Within HSE06 on r²SCAN geometries, an In atom (neighbours O at 2.03, 2.16, 2.21 and 2.24 Å; nearest metal In at 3.03 Å; 2.46 Å from the defect) at an O vacancy (charge +1; the missing O was bonded to 2 In and 2 Zn; nearest metals In at 2.2 Å, Zn at 2.4 Å, In at 2.5 Å, Zn at 2.6 Å and Ga at 3.7 Å) in a-InGaZnO4 (low density, 5.24 g/cc) (remark: not checked against measurements; a learned potential made the glass; this method's Ga and In couplings were 30 to 70% too small in two measured radicals; the isotropic part lacks core polarization; this form is never the stable one in HSE06) is found to have an a_iso(¹¹⁵In) of 1874 MHz, a principal ¹¹⁵In hyperfine coupling constant of least magnitude of 1825 MHz, a ¹¹⁵In A-tensor principal value (middle by absolute value) of 1830 MHz and a largest-magnitude principal value of the ¹¹⁵In hyperfine tensor of 1965 MHz.